With DFT (r2SCAN), we obtain for Mn6ZnGaSn4 in P6/mmm a magnetic moment of 1.6 μ_B/atom.
Calculations on Hf2TiMnAl3 in P6mm (uniaxial strain ∥ [11-20]: +2%) with optB86b-vdW yield a magnetic moment of 0.2 μ_B/atom.
Calculations on Ti3Zn2In in Cmmm with DFT-LDA yield a magnetic moment of 0.0 μ_B/atom.
With HISS, we obtain for Ti5Ag3 in P-4m2 a magnetic moment of 0.9 μ_B/atom.
With DFT (PBEsol), we obtain for EuZn in P4/mmm a magnetic moment of 0.0 μ_B/atom.
Calculations on VPdSb in F-43m (at 2.5 gigapascals) with DFT-LDA yield a magnetic moment of 0.7 μ_B/atom.
With hybrid DFT (HSE06), we obtain for TiAg3 in P63/mmc (-2% biaxial strain in the (0001) plane) a magnetic moment of 0.5 μ_B/atom.
Calculations on ZnGdPtGe2 in I-4m2 with DFT (PBEsol) yield a magnetic moment of 1.4 μ_B/atom.
With r2SCANh, we obtain for CuC4N2H4Cl2 in C2/m (at 6 gigapascals) a magnetic moment of 0.1 μ_B/atom.
With PBEsol+SOC, we obtain for CaCoPtO6 in P312 a magnetic moment of 0.3 μ_B/atom.
With rMS-RPBEl, we obtain for rhombohedral NiF3 in R-3c a magnetic moment of 0.2 μ_B/atom.
With mBEEF, we obtain for Ba2OsBiO6 in R-3 (at 3 gigapascals) (remark: not the ground state) a magnetic moment of 0.3 μ_B/atom.